Simulation summary

Formula & Symmetry & Theory & Remark & Piezoelectric stress coefficient (e31) [C/m²] & Piezoelectric stress coefficient (e32) [C/m²] & Piezoelectric stress coefficient (e33) [C/m²] & Piezoelectric stress coefficient (e35) [C/m²] \\
\hline
Ca3Si2O6(OH)2·2H2O & Cc & DFT (r2SCAN) & signs depend on the cell's orientation & -0.43 & -0.45 & -0.39 & -0.04 \\